MoW2Si6 (space group Immm), (001)-oriented surface, 9.7 Å film by SevenNet-0 (machine-learned potential) => surface energy per unit area 1.9 J/m2
Zn4SSe2Te (space group P3m1), (11-20)-oriented surface, 8.2 Å film by GGA-PBEsol (remark: doubtful: it includes the strain energy of another functional's geometry) => surface energy per unit area 0.4 J/m2
WMo (space group Cmmm), (100) surface, 7.9 Å film by GGA-PBEsol => surface energy per unit area 4.0 J/m2
GeSiO4 (space group C2221), (110)-oriented surface, 15.0 Å film by GGA-PBEsol => surface energy per unit area 0.9 J/m2